Ca5 O6 Zn1 in P-3m1, No. 164 was studied in LDA, where its density equals 4.032 g/cm^3, its ⟨d_NN⟩ equals 2.305 Å, its cell parameter a equals 3.291 Å, its c-axis length equals 15.88 Å and its average nearest-neighbor distance at the 6-coordinate Ca site equals 2.340 Å. Within PBEsol, alpha-titanium in P63/mmc, No. 194 is found to have a density of 4.750 g/cm^3, a ⟨d_NN⟩ of 2.840 Å, a cell parameter a of 2.903 Å, a c-axis length of 4.587 Å and a shortest Ti–X distance (X any atom) of 2.840 Å. Measurements on Ti (P63/mmc) find a density of 4.51 g/cm³ (α, hcp, 293 K) and a = 2.95, c = 4.68 Å (cph). Within PBEsol, B4 In2 N1 Sb5 in P3m1, No. 156 is found to have a density of 6.268 g/cm^3, a ⟨d_NN⟩ of 2.239 Å, a cell parameter a of 3.338 Å, a c-axis length of 24.59 Å and an avg. 1NN shell distance (B site) of 2.105 Å. Cd3 Ge1 O6 Zn2 in P3m1, No. 156 was studied in PBE, where its density equals 5.862 g/cm^3, its ⟨d_NN⟩ equals 2.061 Å, its cell parameter a equals 3.562 Å, its c-axis length equals 32.83 Å and its average nearest-neighbor distance at the 4-coordinate Ge site equals 2.026 Å. Sr2ZrTiO6 in I4/m was studied in PBEsol, where its density equals 5.340 g/cm^3, its ⟨d_NN⟩ equals 2.099 Å, its cell parameter a equals 5.619 Å, its c-axis length equals 8.085 Å and its shortest Ti–X distance (X any atom) equals 1.960 Å. Within PBEsol, zinc-blende manganese mononitride in F-43m, No. 216 (biaxial ε_∥ = +1%, (110) plane) is found to have a density of 6.141 g/cm^3, a ⟨d_NN⟩ of 1.819 Å, a shortest N–neighbor distance in the first coordination shell of 1.819 Å, a longest N bond length in the first coordination shell of 1.827 Å and a strain perpendicular to the (110) plane of -1.769 %. Within PBE, ordered Ca0.5Sr0.5ZrO3 in P4/mmm, No. 123 is found to have a density of 4.696 g/cm^3, a ⟨d_NN⟩ of 2.244 Å, a cell parameter a of 4.157 Å, a c-axis length of 8.312 Å and an average nearest-neighbor distance at the 6-coordinate Zr site of 2.078 Å. ordered Sn0.5Ge0.5As in P3m1, No. 156 was studied in PBE+D3(BJ), where its density equals 4.826 g/cm^3, its ⟨d_NN⟩ equals 2.525 Å, its cell parameter a equals 3.934 Å, its c-axis length equals 8.758 Å and its average nearest-neighbor distance at the 3-coordinate Sn site equals 2.675 Å. Sc3Al2GaN6 in Pmm2 was studied in r2SCAN, where its density equals 4.679 g/cm^3, its ⟨d_NN⟩ equals 2.101 Å, its cell parameter a equals 3.038 Å, its cell length b equals 4.398 Å, its c-axis length equals 9.099 Å and its average nearest-neighbor distance at the 6-coordinate Ga site equals 2.158 Å. Ge1 Ir1 Ni3 Si3 in Pm, No. 6 was studied in PBEsol, where its density equals 8.519 g/cm^3, its ⟨d_NN⟩ equals 2.316 Å, its cell parameter a equals 5.241 Å, its cell length b equals 3.364 Å, its c-axis length equals 5.805 Å and its β angle of the conventional unit cell equals 90.04 °. La1 Mn1 Si1 in P4/nmm, No. 129 (antiferromagnetic order between adjacent (100) planes) was studied in PBEsol, where its density equals 6.083 g/cm^3 and its ⟨d_NN⟩ equals 2.646 Å. rock-salt mercury sulfide in Fm-3m, No. 225 (relaxed from the rocksalt structure) was studied in rev-vdW-DF2, where its density equals 9.122 g/cm^3, its ⟨d_NN⟩ equals 2.767 Å, its cell parameter a equals 5.533 Å and its shortest Hg–X distance (X any atom) equals 2.767 Å. In experiments on HgS (cinnabar, P3121), the density is 8.09 g/cm³. Be1 Mg1 Se2 in P63mc, No. 186 was studied in PBE, where its density equals 3.616 g/cm^3, its ⟨d_NN⟩ equals 2.330 Å, its cell parameter a equals 3.926 Å, its c-axis length equals 13.16 Å and its average nearest-neighbor distance at the 4-coordinate Be site equals 2.332 Å. inverse Heusler Mn2CoGe in F-43m (-0.5% uniaxial strain along [001]) was studied in PBEsol (remark: doubtful), where its density equals 8.908 g/cm^3, its ⟨d_NN⟩ equals 2.445 Å, its shortest Co–neighbor distance in the first coordination shell equals 2.445 Å, its longest Co bond length in the first coordination shell equals 2.445 Å and its mean ε_trans equals 0.202 %. B1 Cu1 S2 in R3m, No. 160 was studied in PBE, where its density equals 3.877 g/cm^3, its ⟨d_NN⟩ equals 1.978 Å, its cell parameter a equals 3.419 Å, its c-axis length equals 17.57 Å and its average nearest-neighbor distance at the 4-coordinate Cu site equals 2.230 Å. Within PBE+D3(BJ), ordered Mo0.5W0.5S2 in Cm, No. 8 is found to have a density of 6.537 g/cm^3, a ⟨d_NN⟩ of 2.402 Å, a cell parameter a of 12.16 Å, a cell length b of 3.155 Å, a c-axis length of 5.466 Å and a β angle of the conventional unit cell of 98.61 °.